(001) SnF4, reaction Sn* + TMEDA(g) → Sn(TMEDA)* (TMEDA = tetramethylethylenediamine) at a top Sn atom (originally bonded to 6 F), surface unit cell of 1.65 nm² | r2SCAN+rVV10 (remark: not checked against measurements) | ligand-uptake reaction energy -2.01 eV
HfO2:In (Pca2₁, 6.25% cation-site substitution, 1.56% of O sites vacant for charge balance), single-domain (111) epitaxial film at -2% in-plane biaxial strain, single Hf30In2O63 SQS, 1 ∥ long axis, 3 ∥ polarization defined relative to the fluorite phase | r²SCAN (remark: not checked against measurements) | elastic stiffness constant C44 92 GPa | elastic stiffness constant C55 91 GPa | elastic stiffness constant C66 127 GPa
yttrium nickel silicide YNiSi (space group Pnma), r2SCAN cell and atomic positions, with c > a > b | LAK | areal ballistic conductance for transport normal to the (001) plane 0.375 ×10¹⁵ S/m² | areal ballistic conductance for transport normal to the (100) plane 0.378 ×10¹⁵ S/m² | areal ballistic conductance for transport normal to the (010) plane 0.632 ×10¹⁵ S/m² | areal ballistic conductance for transport normal to the (110) plane 0.571 ×10¹⁵ S/m² | areal ballistic conductance for transport normal to the (101) plane 0.380 ×10¹⁵ S/m² | areal ballistic conductance for transport normal to the (011) plane 0.591 ×10¹⁵ S/m²
gas-phase protolysis Ru(C2H5)Cp(CO)2 + CH3OH → Ru(CH3O)Cp(CO)2 + C2H6 | ωB97X-D3(BJ) | d(Ru–O) of the new bond in the first product 2.02 Å | Mayer's bond order for the new ruthenium-oxygen bond in the first-listed product 0.77 | Hirshfeld atomic charge of ruthenium in product 1 0.39 e | length of the newly formed H–C bond in the second product 1.10 Å | MBO(H–C) for the new bond in the second product 0.98
Σ21 (4-21)[11-2] symmetric tilt grain boundary in rock-salt MgO | HSE06 (remark: not checked against measurements) | grain boundary energy per unit area 2.268 J/m²
HF2⁻ attack on a SiH2(GeH3)-GeH3 cluster representing SiGe with Si–Ge bond rupture in aqueous medium, extra explicit waters: 3, etchant: 1 M, mechanism: associative | LC-ωPBE-D3(BJ)/SMD//B3LYP-D4 (remark: this method missed its lab check; rough, as its top isn't a saddle; ωB97M-V's barriers for Ge and SiGe are far above those from measured etch rates) | largest free energy barrier at 25 °C measured from the reactants or any preceding minimum 101.2 kJ/mol | common logarithm of the transition-state theory (TST) rate per bond per second in 1 molar etchant at 25 °C -4.9
I substituting for one Ru atom at a depth of 4.2 Å in Ru(0001) | RPBE on rescaled rev-vdW-DF2 geometries (remark: the same calculation in rev-vdW-DF2 missed its lab check on pure metals) | substitution energy of I for Ru (I referenced to gas-phase HI minus ½ H2, Ru to solid Ru) 4.18 eV
O-doped GaN (P63mc, 2.78% of N sites substituted, 1.2×10²¹ cm⁻³), periodically repeated neutral dopants, lattice constants fixed at the undoped r2SCAN values, no SOC | LAK on r2SCAN geometries (remark: not checked against measurements) | impurity potential seen by electrons 1.21 eV from EC at a crystal momentum transfer of 0.61 Å⁻¹ (rms matrix element × V_cell) 130 eV Å³
3C-silicon carbide, substitutional B impurity at the C site (B_C), 3C polytype, charge 0, spin 1/2, about C1 symmetry, nucleus: Si with 3 C at 1.89 to 1.90 Å and 1 B at 1.92 Å, 1.92 Å from the atom with the most spin | DD-PBE0 on HSE06 geometries | Voronoi spin population of the atom 0.004 electrons
I loss from SiCl2I* to give SiCl2* and I* on the Si-terminated (10-11) facet of hexagonal-phase MoSi2 | optB88-vdW//rev-vdW-DF2 (remark: the same calculation in rev-vdW-DF2 missed its lab check; the surface itself rearranges) | forward barrier Ea,fwd, referenced to the adsorbed reactant 0.12 eV
a-InGaZnO (In:Ga:Zn = 5:1:3), Ga atom (bonded to 4 O at 1.85 to 1.93 Å), pristine, quenched model 2 | LAK on r2SCAN geometries (remark: such values missed their lab check; a learned potential made the glass) | ⁷¹Ga quadrupolar coupling constant C_Q -10.9 MHz
amorphous InGaZnO4 quenched at 3 K/ps, O atom (bonded to 1 In, 1 Ga and 1 Zn at 1.80 to 2.06 Å), pristine, quenched model 2 | r²SCAN (remark: such values missed their lab check; a learned potential made the glass) | ¹⁷O NMR quadrupolar coupling parameter C_Q 4.02 MHz | EFG asymmetry parameter η 0.40
bare Rh(111), C atom (in CO; bonded to O, and to 3 Rh of the surface; one of 2 alike) of reacted W(CO)6 (split into C4O4W (on Rh) and 2 × CO (on Rh)), coverage 1.01 per nm² | r2SCAN+rVV10 (remark: other products may be lower) | bond length d(C-O) 1.18 Å | shortest C(adsorbate)–Rh(surface) bond length 2.05 Å | largest C(adsorbate)–Rh(surface) bond distance 2.08 Å | z coordinate relative to the highest non-hydrogen atom of the slab without adsorbate 1.4 Å
zirconium trialuminide (space group I4/mmm), substitutional Mg impurity at the Zr site (Mg_Zr), D0_23 structure | LAK + defect scattering theory (remark: not checked against measurements) | Δρ0,avg/c in the dilute limit 31.3 μΩ cm per at.%
intermetallic Ni5Ga3 (space group Cmmm), geometry optimized at the r²SCAN level, axis convention c < a < b | LAK + Boltzmann transport with a constant relaxation time (remark: the same calculation in r2SCAN missed its lab check on Hall coefficients for a constant mean free path; a component's sign depends on the scattering that is assumed) | ordinary RH at 295 K (H ∥ a, low-field limit, negative if electron-like) -0.392 ×10⁻¹⁰ m³/C | ordinary Hall coefficient R0 at 295 K in a weak field parallel to b (negative for electron-like carriers) -2.54 ×10⁻¹⁰ m³/C | low-field ordinary Hall coefficient RH at 295 K for B ∥ c 1.12 ×10⁻¹⁰ m³/C | orientation-averaged normal Hall coefficient at 295 K (low field, negative for n-type conduction) -0.603 ×10⁻¹⁰ m³/C
the reaction Cu(CH3N(CH3)CH2C(CH3)O)* → Cu* + CH3N(CH3)CH2C(CH3)O* on Al-terminated θ-CuAl2(001) | optB88-vdW//rev-vdW-DF2 (remark: this method puts whole depositions too far uphill; the surface itself rearranges) | reaction energy at infinite separation of the adsorbed species -0.42 eV
Cl-covered Si(001)-2×1, reaction Ge2H6(g) + Cl* → GeH3* + GeH3Cl(g) (exchange with a surface group; the two bonds swap partners) at a surface Si atom, surface cell area 2.36 nm² | transition-state theory on rev-vdW-DF2//r2SCAN+rVV10 (remark: not checked against measurements) | log10 r (r in s⁻¹ per free site), from the gas phase at 1 Torr and 400 °C -14.1 | log10 r (r in s⁻¹ per free site), from the gas phase at 1 Torr and 600 °C -10.5 | log10 r (r in s⁻¹ per free site), from the gas phase at 1 Torr and 800 °C -8.2 | log10 r (r in s⁻¹ per free site), from the gas phase at 1 Torr and 1000 °C -6.6 | log10 k_ads→TS (k in s⁻¹) at 400 °C -5.1
single platinum adatom on a suspended pristine graphene membrane, as adsorbed | r2SCAN+rVV10 (remark: this method missed its lab check) | atom-to-midplane distance of the sheet 2.08 Å
a-In-Zn-O (cation ratio In:Zn = 1:3), In atom (bonded to 5 O at 2.10 to 2.20 Å), pristine, quenched model 1 | r²SCAN (remark: such values missed their lab check, which had only other elements; a learned potential made the glass; the sign means little, as η is near 1) | ¹¹⁵In quadrupolar coupling constant C_Q 218 MHz | EFG asymmetry parameter η 0.92
molybdenum phosphide (space group P-6m2), substrate-free layer, 1.12 nm thick, parallel to the (10-10) plane, asymmetric slab of 8 atomic layers, ordered H adlayer of 9.7 atoms/nm² on the P-terminated top surface, T = 300 K, transport along [0001], projected onto atomic spheres | r²SCAN | ballistic conductance projected onto the H adsorbate, normalized to the total 0.2 % | ballistic conductance projected onto layer 1 from the top (P), normalised to the total 1.1 % | ballistic conductance projected onto layer 2 from the top (Mo), normalised to the total 33.4 % | ballistic conductance projected onto layer 3 from the top (P), normalised to the total 2.1 % | ballistic conductance projected onto layer 4 from the top (Mo), normalised to the total 17.4 % | ballistic conductance projected onto layer 5 from the top (P), normalised to the total 1.0 %
amorphous-phase Al2SiO5, reaction Al-O + HF → Al-F + H-O of one molecule with one Al-O bond, attack at the Al of one AlO4 unit, 1.75 Å bond taken as typical, leaving O shared by 3 Al at 93° and 146° to this bond | PBE0-D3(BJ) on r2SCAN+rVV10 geometries (remark: a learned potential made the glass; a higher saddle may lie on the way) | calculated band gap Eg at Γ for the transition structure 6.49 eV
beta-silicon nitride, substitutional C impurity at the N site (C_N), at the N site with 3 Si neighbors (average distance 1.73 Å), spin moment 1 μB in the 0 charge state and 0 μB in the -1 charge state, with the -1 charge state in a metastable structure | r²SCAN (remark: from an extrapolated curve; such barriers missed their lab check, and real ones can be far lower) | classical barrier for hole capture at charge state -1 (configuration-coordinate diagram) 0.50 eV
two-atom system of uncharged Ar and Cs in free space, putative electronic ground state | scalar-relativistic r2SCAN | energy gap between the two lowest electronic configurations found at 0.25 Å 0.13 eV | energy gap between the two lowest electronic configurations found at 0.3 Å 0.22 eV | energy gap between the two lowest electronic configurations found at 0.8 Å 0.25 eV | energy gap between the two lowest electronic configurations found at 1 Å 0.45 eV | energy gap between the two lowest electronic configurations found at 1.1 Å 0.22 eV | energy gap between the two lowest electronic configurations found at 1.2 Å 0.72 eV
a-InGaZnO (In:Ga:Zn = 1:1:4), O atom (bonded to 1 In and 3 Zn; 3.48 Å from the defect) at an O vacancy (charge 0; the missing O was bonded to 4 Zn; nearest metals Zn at 1.5 Å, Zn at 1.8 Å, Zn at 1.9 Å, Zn at 3.2 Å and Zn at 3.3 Å) | r²SCAN (remark: not checked against measurements; a learned potential made the glass; with the core hole its sign may differ) | initial-state oxygen 1s core-electron binding energy minus its mean value in the film without defects -0.40 eV | O 1s BE shift (initial state only, same atom, defective minus pristine) -0.18 eV
two-atom system of uncharged H and As in free space, unrestricted formalism, lowest electronic state obtained | scalar-relativistic r2SCAN | 2M_S at R = 0.25 Å 2 | 2M_S at R = 0.3 Å 2 | 2M_S at R = 0.35 Å 2 | 2M_S at R = 0.4 Å 2 | 2M_S at R = 0.45 Å 2 | 2M_S at R = 0.5 Å 2
gas-phase electron-impact dissociative ionization e + InBr2I → InBrI⁺ + Br + 2e | PBE0-D3(BJ)//ωB97X-D3(BJ) (remark: not checked against measurements) | minimum energy thermochemically required for the reaction at 0 K 10.70 eV
clean NiSi(010) (Pnma setting, b the shortest axis), C atom (in C8H13Pt; bonded to 3 H and Pt; C-Pt 2.06 Å) of reacted Pt(MeCp)Me3 (split into C8H13Pt (on Si) and CH3 (on Si)), at a coverage of 0.89/nm² | r2SCAN+rVV10 (remark: the thin slab distorts; the surface is metastable, as it has a lower form; other products may be lower) | d_min(C–H) 1.09 Å | d_max(C–H) 1.11 Å | z coordinate relative to the highest non-hydrogen atom of the slab without adsorbate 2.5 Å
hydrolysis of the Ge–H bond in the germanium cluster model GeH(GeH3)F–H in aqueous solution, 3 additional explicit water molecules, pure water, associative mechanism | PBE0-D3(BJ)/SMD//B3LYP-D4 (remark: this method missed its lab check) | reactant-complex free energy at 25 °C, referenced to the free reactants 21.4 kJ/mol | Gibbs free energy of the intermediate (adduct) relative to the separated reactants at 25 °C 18.7 kJ/mol | Gibbs energy ΔG of the second TS (germanium–hydrogen bond cleavage and 4 hydrogen transfers) relative to the separate reactants at 25 °C 128.3 kJ/mol | Gibbs energy ΔG of the post-reactive complex relative to the reactants at infinite separation (25 °C) 4.2 kJ/mol
silica (space group P3121), α-quartz structure, uniaxial strain perpendicular to the (11-20) plane, in-plane lattice parameters fixed | r²SCAN | energy relative to the unstrained structure at 30% tensile strain 490.7 meV per atom | energy relative to the unstrained structure at 30.8% tensile strain 516.6 meV per atom | energy relative to the unstrained structure at 31.5% tensile strain 541.9 meV per atom | energy relative to the unstrained structure at 32.2% tensile strain 564.8 meV per atom | energy relative to the unstrained structure at 33% tensile strain 585.3 meV per atom | energy relative to the unstrained structure at 33.8% tensile strain 603.6 meV per atom
intermetallic LiIr (space group P-6m2), single-crystalline, specularity parameter p = 0, average over crystal orientations | r2SCAN with spin–orbit coupling + a Boltzmann size-effect model (remark: not checked against measurements; its bulk resistivity comes from a calculation that missed its lab check) | 295 K resistivity of a square nanowire, 5 nm × 5 nm cross-section 807 uOhm cm | 295 K resistivity of a square nanowire, 10 nm × 10 nm cross-section 564 uOhm cm | 295 K resistivity of a square nanowire, 20 nm × 20 nm cross-section 444 uOhm cm | 295 K resistivity of a square nanowire, 50 nm × 50 nm cross-section 376 uOhm cm
Ru at an Nb site in a-NbN, mean across local environments, one per site | r²SCAN (remark: not checked against measurements; a learned potential made the glass; the electronic state varies in some hops; sites were chosen for an easy hop of the host's atom) | Em (hop into adjacent Nb vacancy) 1.24 eV | Q − Q_self for the vacancy hop, with Nb as the self-diffusing atom (barrier difference less binding) -0.04 eV
the gas-phase ion-pair formation e⁻ + MoO2F → MoOF⁺ + O⁻ + e⁻ | ωB97M-V//ωB97X-D3(BJ) (remark: not checked against measurements; unsure, as CCSD(T) disagrees) | minimum energy thermochemically required for the reaction at 0 K 13.02 eV